Simulation summary

At the LAK on r²SCAN geometries level, an O atom (bonded to 1 Ga and 2 Zn; 3.64 Å from the defect) at interstitial H (charge -1; as a hydroxyl; nearest metals Zn at 2.5 Å, In at 2.9 Å, Ga at 3.3 Å, Ga at 3.4 Å and Zn at 3.6 Å) in low-density a-InGaZnO₄ (ρ = 4.75 g/cm³) (remark: such values missed their lab check; a learned potential made the glass; it may ionize in a larger cell; metals trap two of the electrons, and in HSE06 such forms are almost never as stable as charge +1) shows a quadrupole coupling C_Q of ¹⁷O of 5.18 MHz.